gaseous As(tBu)Cl2, name: (tert-butyl)dichloroarsine / G0W0@ωB97X-D3(BJ)//ωB97X-D3(BJ) / ionization energy of occupied level 1, counted from the highest, degenerate levels grouped 9.5 eV / ionization energy of occupied level 2, counted from the highest, degenerate levels grouped 11.3 eV / ionization energy of occupied level 3, counted from the highest, degenerate levels grouped 11.6 eV / ionization energy of occupied level 4, counted from the highest, degenerate levels grouped 12.3 eV / ionization energy of occupied level 5, counted from the highest, degenerate levels grouped 12.4 eV / ionization energy of occupied level 6, counted from the highest, degenerate levels grouped 12.4 eV